* W$_2$Ca$_2$N$_5$ [C2/m]: DFT-PBEsol minimum optical phonon frequency ω$_{min}$ at the Γ point (imaginary modes negative) 78.96 cm⁻¹
* BiAu$_2$Mg [P4/mmm]: DFT-PBEsol minimum optical phonon frequency ω$_{min}$ at the Γ point (imaginary modes negative) 24.36 cm⁻¹
* CaY2Ru [P4/mmm]: DFT-PBEsol minimum optical phonon frequency ω$_{min}$ at the Γ point (imaginary modes negative) 71.17 cm⁻¹
* Ga$_3$Pt$_2$Sc$_3$ [P$\bar{6}$2m]: MACE-MPA-0 (machine-learned potential) minimum optical phonon frequency ω$_{min}$ at the Γ point (imaginary modes negative) 72.68 cm⁻¹